Calculated properties

At the HSE level, Ag2MgZnAs2 (P-4m2) shows a density of states within about 0.2 eV of the Fermi energy of 0.033 states/eV per atom, a c11 of 85.56 GPa, a c12 of 62.36 GPa, a c13 of 54.01 GPa, a c33 of 94.46 GPa and a c44 of -24.14 GPa.
According to GGA-PBEsol, TiRuAuPt (Pmmm) has a density of states within about 0.2 eV of the Fermi energy of 0.671 states/eV per atom, an average band velocity magnitude at EF of 3.335 10⁵ m/s, a shear modulus (VRH average) of 122.1 GPa, a Hill Young's modulus EH of 314.2 GPa, a ħω_p (directional average) of 4.184 eV and a direction-averaged ρλ of 11.68 10⁻¹⁶ Ω m².
At the HSE level, GeSbTe3 (P21/m) (remark: doubtful) shows a density of states within about 0.2 eV of the Fermi energy of 0.471 states/eV per atom.
At the GFN1-xTB (tight binding) level, 2H-NbS2 (remark: doubtful: it relaxed to a cell whose proportions differ from the given one's by over 8%) shows a density of states within about 0.2 eV of the Fermi energy of 1.397 states/eV per atom.
At the LAK level, HfV3P2 (I4mm) shows a density of states within about 0.2 eV of the Fermi energy of 0.677 states/eV per atom.
In experiments on Pt (Fm-3m), the plasma energy is 5.15 eV (fcc, optical). At the r²SCAN level, Pt (Fm-3m) shows a density of states within about 0.2 eV of the Fermi energy of 1.771 states/eV per atom, an average band velocity magnitude at EF of 4.319 10⁵ m/s, a ħω_p (directional average) of 8.847 eV and a direction-averaged ρλ of 3.604 10⁻¹⁶ Ω m².
According to r²SCAN, Sr2Ni2Ru2Si3Ge (C2) has a density of states within about 0.2 eV of the Fermi energy of 0.347 states/eV per atom.
At the GGA-PBEsol level, Ta2NbSn2 (P4/mbm) shows a density of states within about 0.2 eV of the Fermi energy of 0.631 states/eV per atom.
According to MS1, Sr2MnO3 (Immm) (+0.5% uniaxial deformation along [010]) has a density of states within about 0.2 eV of the Fermi energy of 0.129 states/eV per atom, a DOS spin polarization near EF of 11.06 % and a largest atomic spin magnetic moment of 3.181 μB.
According to DFT-LDA, BaRhCoP2 (I-4m2) (lattice parameters set to BaRhCoAs2 values) has a density of states within about 0.2 eV of the Fermi energy of 0.884 states/eV per atom, a DOS spin polarization near EF of 11.84 % and a largest atomic spin magnetic moment of 0.412 μB.
According to r2SCAN+SOC, Hf2Ta2C3 (I4/mmm) has a density of states within about 0.2 eV of the Fermi energy of 0.495 states/eV per atom.
According to GGA-PBEsol, BaSrMg2 (P4/mmm) has a density of states within about 0.2 eV of the Fermi energy of 0.878 states/eV per atom and an average band velocity magnitude at EF of 3.928 10⁵ m/s.
At the HSE level, CdZn2As2 (R-3m) shows a density of states within about 0.2 eV of the Fermi energy of 0.147 states/eV per atom.
According to r²SCAN, ScMoC2 (P63/mmc) has a density of states within about 0.2 eV of the Fermi energy of 0.626 states/eV per atom.
At the r²SCAN level, Ni3Sn4 (C2/m) (at 10 GPa) shows a density of states within about 0.2 eV of the Fermi energy of 0.353 states/eV per atom.
At the r²SCAN level, Ti2HfMoC4 (P2/m) (lattice parameters set to Ti2WMoC4 values) shows a density of states within about 0.2 eV of the Fermi energy of 0.333 states/eV per atom.
At the GGA-PBEsol level, Ca2Ir (Fm-3m) shows a density of states within about 0.2 eV of the Fermi energy of 0.800 states/eV per atom, an average band velocity magnitude at EF of 3.854 10⁵ m/s, a shear modulus (VRH average) of 21.05 GPa, a Hill Young's modulus EH of 55.67 GPa, a c11 of 107.0 GPa and a c12 of 24.72 GPa.
According to WC, YNi3Cu2 (P6/mmm) (under biaxial strain of -0.75% in the (0001) plane) has a density of states within about 0.2 eV of the Fermi energy of 0.674 states/eV per atom, a ΔE vs. the undeformed cell of 1.752 meV atom⁻¹ and an average in-plane normal stress (+ tensile, − compressive) of -2.249 GPa.
At the GGA-PBEsol level, AlHfZn4 (P6/mmm) shows a density of states within about 0.2 eV of the Fermi energy of 0.266 states/eV per atom, a ħω_p (directional average) of 5.190 eV, an intraband plasma frequency ωp (E ∥ ab) of 4.539 eV, a c-axis Drude plasma frequency of 6.293 eV, a direction-averaged ρλ of 14.29 10⁻¹⁶ Ω m² and a ρλ perpendicular to the c-axis of 17.27 10⁻¹⁶ Ω m².
According to HISS, La2Cu2I (P-6m2) has a density of states within about 0.2 eV of the Fermi energy of 0.617 states/eV per atom.
At the PBEsol+SOC level, CoNi2Ga (P4/mmm) (-3% uniaxial deformation along [001]) shows a density of states within about 0.2 eV of the Fermi energy of 1.268 states/eV per atom, a largest atomic spin magnetic moment of 1.364 μB and a maximum absolute local orbital moment of 0.110 μB.
According to vdW-DF-cx, Ti2W2N3 (I4/mmm) has a density of states within about 0.2 eV of the Fermi energy of 0.348 states/eV per atom.
According to AM05, AgInGa (Ima2) (lattice parameters set to AgInSn values) has a density of states within about 0.2 eV of the Fermi energy of 0.428 states/eV per atom.
According to r²SCAN, CoPtAl5 (Cm) (lattice parameters set to CoNiAl5 values) has a density of states within about 0.2 eV of the Fermi energy of 0.323 states/eV per atom.